Calculated properties

Q: What does HSE06 give for tetragonal MgP4Si2Zn [I-4]?
A: The computed min. direct gap is 2.01 eV and the computed fundamental gap including spin–orbit effects is 2.00 eV.

Task: estimate the HSE06 result for rhombohedral CaF6Sb [R-3].
Answer: computed min. direct gap 1.70 eV and computed fundamental gap including spin–orbit effects 1.54 eV